Relaxed structures from a DFT study of cleavage through a sheet of Bi on Cu sites in the (111) plane of Cu (Fm-3m); 9.04 Bi per nm² or 1 per 2 primitive cells of the plane, neutral cell, cut between atomic planes 2.06 Å apart

They can include metastable forms, forms that only their symmetry keeps from distorting, and reference structures, such as a clean host or a free molecule. Many lattices were held, and may come from another functional. Learned potentials proposed many of the starting structures, and made any amorphous part.

A slab (1 Bi and 13 Cu atoms), relaxed in r2SCAN with the first 2 atoms held:
14
Lattice="2.5267 0 0 0 4.3764 0 0 0 24.9" pbc="T T F"
Cu 1.263 0.729 12.439
Cu 0 2.918 12.439
Cu 1.263 0.719 6.293
Cu 0 2.91 6.298
Cu 0 1.451 8.338
Cu 1.263 3.641 8.336
Cu 1.263 2.187 10.385
Cu 0 4.371 10.388
Cu 0 1.45 14.499
Cu 1.263 3.654 14.487
Cu 1.263 2.193 16.522
Cu 0 0.008 16.567
Cu 0 2.896 18.538
Bi 1.263 0.716 19.961

A periodic cell of the crystal with a sheet of the guest (1 Bi and 13 Cu atoms), relaxed in r2SCAN with its height free:
14
Lattice="2.5267 0 0 0 4.3764 0 -1.2634 0.7294 15.403" pbc="T T T"
Cu 0 2.902 1.413
Cu 1.263 0.752 1.497
Cu 0 1.465 3.524
Cu 1.263 3.641 3.494
Cu 1.263 2.189 5.572
Cu 0 4.374 5.565
Cu 1.263 0.731 7.638
Cu 0 2.916 7.631
Cu 0 1.465 9.708
Cu 1.263 3.641 9.678
Cu 0 4.353 11.706
Cu 1.263 2.204 11.79
Bi 1.263 0.729 14.303
Cu 0 2.918 14.303

A periodic cell of the crystal with a sheet of the guest (1 Bi and 13 Cu atoms), relaxed in r2SCAN with its height free:
14
Lattice="2.5267 0 0 0 4.3764 0 -1.2634 0.7294 16.2969" pbc="T T T"
Cu 1.247 0.707 1.862
Cu -0.016 2.89 1.875
Cu -0.016 1.439 3.907
Cu 1.247 3.629 3.923
Cu 1.247 2.179 5.965
Cu -0.016 4.366 5.966
Cu 1.247 0.728 8.018
Cu -0.016 2.914 8.026
Cu -0.016 1.461 10.082
Cu 1.247 3.658 10.067
Cu 1.247 2.199 12.123
Cu -0.016 4.4 12.137
Cu -0.016 2.949 14.112
Bi 1.247 0.786 15.586
